Calculated properties

## Sc2PoS2 (space group Immm)
r2SCAN+rVV10 results
Vzz(Sc): 1.04 ×10²¹ V/m²
EFG asymmetry parameter η at the Sc site: 0.90
Sc quadrupolar coupling constant CQ (absolute value): 5.54 MHz
position of the highest-frequency peak in the scandium NQR spectrum: 1.08 MHz
Vzz(Po): -13.3 ×10²¹ V/m²
EFG asymmetry parameter η at the Po site: 0.47